We ran PBEsol + Landauer transport on interstitial O at the (10 -6 -4 1)/(8 -6 -2 -9) asymmetric grain boundary (70°) of hcp Ru (site 1 of 137, sorted from most to least stable with an ML potential, 0.99 solute atoms nm⁻²) (remark: the same calculation in r2SCAN missed its lab check on pure metals' clean boundaries) and found that its increase in resistance-area product over the clean boundary is 0.018 fΩ m², its resistance-area product is 0.781 fΩ m², its average reflection probability R for electrons incident from the (10 -6 -4 1) grain is 52.2 %, its average reflection probability R for electrons incident from the (8 -6 -2 -9) grain is 58.0 % and its Landauer conductance per unit cross-sectional area is 0.7056 ×10¹⁵ S/m².
When the silicon-containing [1-10] symmetric tilt boundary Σ11(113) in bcc molybdenum (sitting substitutionally on Mo positions, solute excess counted as 1.01 solute atoms per nm²) is calculated with LAK + Landauer transport (remark: the same calculation in r2SCAN missed its lab check on pure metals' clean boundaries; may not be converged), the increase in resistance-area product over the clean boundary is 0.014 fΩ m², the resistance-area product is 0.924 fΩ m², the mean electron reflectivity is 52.1 % and the Landauer conductance per unit cross-sectional area is 0.5634 ×10¹⁵ S/m².
When S at the Σ5 (210)[001] symmetric tilt grain boundary in fcc Cu (substituting for Cu, 7.0 solute atoms per nm²) is calculated with PBEsol + Landauer transport (remark: the same calculation in r2SCAN missed its lab check on pure metals' clean boundaries; the solute changed the boundary's structure), the increase in resistance-area product over the clean boundary is 0.633 fΩ m², the resistance-area product is 0.772 fΩ m², the mean electron reflectivity is 47.3 % and the Landauer conductance per unit cross-sectional area is 0.6118 ×10¹⁵ S/m².
When Zn at the Σ5 [001] symmetric tilt grain boundary with (210) boundary plane in fcc Rh (sitting substitutionally on Rh positions, solute excess counted as 6.19 solute atoms per nm²) is calculated with LAK + Landauer transport (remark: the same calculation in r2SCAN missed its lab check on pure metals' clean boundaries; may not be converged), the increase in resistance-area product over the clean boundary is 0.397 fΩ m², the resistance-area product is 0.698 fΩ m², the mean electron reflectivity is 62.4 % and the Landauer conductance per unit cross-sectional area is 0.8929 ×10¹⁵ S/m².
When Cl substituting for Ni at the Σ3 (112)[1-10] symmetric tilt grain boundary in CsCl-type NiAl (2.49 solute atoms/nm²) is calculated with LAK + Landauer transport (remark: the same calculation in r2SCAN missed its lab check on pure metals' clean boundaries; the solute changed the boundary's structure), the increase in resistance-area product over the clean boundary is 0.52 fΩ m², the resistance-area product is 0.826 fΩ m², the mean electron reflectivity is 46.3 % and the Landauer conductance per unit cross-sectional area is 0.5609 ×10¹⁵ S/m².
When the Σ5 (310)[001] symmetrical tilt grain boundary of CsCl-type RuAl with interstitial oxygen (1.18 solute atoms/nm²) is calculated with r2SCAN + Landauer transport (remark: this method missed its lab check on pure metals' clean boundaries; may not be converged), the increase in resistance-area product over the clean boundary is 0.31 fΩ m², the resistance-area product is 2.70 fΩ m², the mean electron reflectivity is 77.9 % and the Landauer conductance per unit cross-sectional area is 0.2890 ×10¹⁵ S/m².